Computed values

HSE06 with r²SCAN's spin-orbit shift gives a vertical InOCl/MoSTe heterostructure of monolayers a computed Eg(bottom layer) of 1.49 eV and a computed Eg(top layer) of 4.25 eV.

HSE06 with r²SCAN's spin-orbit shift predicts that antimonene on MoSi2N4 has a computed Eg(bottom layer) of 2.40 eV and a computed Eg(top layer) of 1.47 eV.

HSE06 with r²SCAN's spin-orbit shift predicts that a vertical MgBr₂/HfS₃ heterostructure of monolayers has a computed Eg(bottom layer) of 1.94 eV and a computed Eg(top layer) of 5.90 eV.

HSE06 with r²SCAN's spin-orbit shift gives a vertical MoₓW₁₋ₓTe₂ (x = 0.75)/ZrNCl heterostructure of monolayers a computed Eg(bottom layer) of 2.88 eV and a computed Eg(top layer) of 1.33 eV.

HSE06 with r²SCAN's spin-orbit shift gives a vertical MgCl₂/WS₂ heterostructure of monolayers a computed Eg(bottom layer) of 2.04 eV and a computed Eg(top layer) of 7.44 eV.

HSE06 with r²SCAN's spin-orbit shift gives CaFI on BiTeI a computed Eg(bottom layer) of 1.17 eV and a computed Eg(top layer) of 5.25 eV.

HSE06 with r²SCAN's spin-orbit shift gives a vertical TiNBr/BiOI heterostructure of monolayers a computed Eg(bottom layer) of 2.01 eV and a computed Eg(top layer) of 1.60 eV.

HSE06 with r²SCAN's spin-orbit shift gives a vertical MoSeTe/WTe₂ heterostructure of monolayers a computed Eg(bottom layer) of 1.14 eV and a computed Eg(top layer) of 1.59 eV.

HSE06 with r²SCAN's spin-orbit shift gives In2Se3-oct on SnS (remark: unreliable, as it has next to no gap) a computed Eg(bottom layer) of 2.13 eV and a computed Eg(top layer) of 1.50 eV.

HSE06 with r²SCAN's spin-orbit shift gives a vertical SnS₂/WS₂ heterostructure of monolayers a computed Eg(bottom layer) of 2.04 eV and a computed Eg(top layer) of 2.46 eV.

HSE06 with r²SCAN's spin-orbit shift gives a vertical GaGeTe/PtSeTe heterostructure of monolayers a computed Eg(bottom layer) of 1.13 eV and a computed Eg(top layer) of 1.58 eV.

HSE06 with r²SCAN's spin-orbit shift predicts that a vertical HfSeS/SnSe₂ heterostructure of monolayers has a computed Eg(bottom layer) of 1.45 eV and a computed Eg(top layer) of 1.41 eV.

HSE06 with r²SCAN's spin-orbit shift predicts that MgI2 on WTeSe has a computed Eg(bottom layer) of 1.49 eV and a computed Eg(top layer) of 4.25 eV.

HSE06 with r²SCAN's spin-orbit shift gives a vertical MoₓW₁₋ₓTe₂ (x = 0.75)/PtSeS heterostructure of monolayers a computed Eg(bottom layer) of 2.11 eV and a computed Eg(top layer) of 1.33 eV.

HSE06 with r²SCAN's spin-orbit shift predicts that BN on PbFI has a computed Eg(bottom layer) of 2.77 eV and a computed Eg(top layer) of 5.65 eV.

HSE06 with r²SCAN's spin-orbit shift gives a vertical CF/HfS₃ heterostructure of monolayers a computed Eg(bottom layer) of 1.94 eV and a computed Eg(top layer) of 4.91 eV.

HSE06 with r²SCAN's spin-orbit shift predicts that a vertical BiOCl/CdPSe₃ heterostructure of monolayers has a computed Eg(bottom layer) of 2.37 eV and a computed Eg(top layer) of 3.51 eV.

HSE06 with r²SCAN's spin-orbit shift predicts that a vertical CdI₂/HfS₃ heterostructure of monolayers has a computed Eg(bottom layer) of 1.94 eV and a computed Eg(top layer) of 3.12 eV.

HSE06 with r²SCAN's spin-orbit shift gives a vertical BiOCl/GeS heterostructure of monolayers a computed Eg(bottom layer) of 2.38 eV and a computed Eg(top layer) of 3.51 eV.

HSE06 with r²SCAN's spin-orbit shift predicts that a vertical MoSeS/In2Se3-tet heterostructure of monolayers has a computed Eg(bottom layer) of 1.50 eV and a computed Eg(top layer) of 1.94 eV.

HSE06 with r²SCAN's spin-orbit shift gives PbO on SnSe2 (remark: unreliable, as it has next to no gap) a computed Eg(bottom layer) of 1.45 eV and a computed Eg(top layer) of 3.56 eV.

HSE06 with r²SCAN's spin-orbit shift predicts that a vertical CdCl₂/ZrNI heterostructure of monolayers has a computed Eg(bottom layer) of 1.17 eV and a computed Eg(top layer) of 5.39 eV.

HSE06 with r²SCAN's spin-orbit shift predicts that a vertical ScOBr/SnS₂ heterostructure of monolayers has a computed Eg(bottom layer) of 2.46 eV and a computed Eg(top layer) of 4.83 eV.

HSE06 with r²SCAN's spin-orbit shift gives a vertical HfSe₂/phosphorene heterostructure of monolayers a computed Eg(bottom layer) of 1.55 eV and a computed Eg(top layer) of 1.13 eV.

HSE06 with r²SCAN's spin-orbit shift predicts that a vertical MoₓW₁₋ₓTe₂ (x = 0.5)/GeH heterostructure of monolayers has a computed Eg(bottom layer) of 1.95 eV and a computed Eg(top layer) of 1.29 eV.

HSE06 with r²SCAN's spin-orbit shift gives a vertical YOBr/BiClTe heterostructure of monolayers a computed Eg(bottom layer) of 1.54 eV and a computed Eg(top layer) of 5.89 eV.

HSE06 with r²SCAN's spin-orbit shift predicts that a vertical BiI₃/GaGeTe heterostructure of monolayers has a computed Eg(bottom layer) of 1.58 eV and a computed Eg(top layer) of 2.16 eV.

HSE06 with r²SCAN's spin-orbit shift gives a vertical MoS₂/MoₓW₁₋ₓS₂ (x = 0.25) heterostructure of monolayers a computed Eg(bottom layer) of 2.05 eV and a computed Eg(top layer) of 2.07 eV.

HSE06 with r²SCAN's spin-orbit shift predicts that a vertical WTeS/ZrS₂ heterostructure of monolayers has a computed Eg(bottom layer) of 1.98 eV and a computed Eg(top layer) of 1.65 eV.

HSE06 with r²SCAN's spin-orbit shift predicts that a vertical HfSSe/PtSeS heterostructure of monolayers has a computed Eg(bottom layer) of 2.11 eV and a computed Eg(top layer) of 1.41 eV.

HSE06 with r²SCAN's spin-orbit shift predicts that a vertical SrFI/BiITe heterostructure of monolayers has a computed Eg(bottom layer) of 1.17 eV and a computed Eg(top layer) of 5.42 eV.

HSE06 with r²SCAN's spin-orbit shift gives a vertical PbI₂/WSe₂ heterostructure of monolayers a computed Eg(bottom layer) of 1.72 eV and a computed Eg(top layer) of 2.54 eV.